Simulation summary

Calculations on O on S's site in marcasite FeS2 [Pnnm] (in the growth that favours it most) with r2SCAN with HSE06 band edges yield an E_form (EF at midgap) of 1.89 eV.
Calculations on a (0 1 1) slab of cotunnite-type europium(II) chloride (Cl termination above Cl and Eu) with r2SCAN+rVV10 yield a magnetization integrated within the sphere around each topmost Eu atom of 6.89 Bohr magnetons.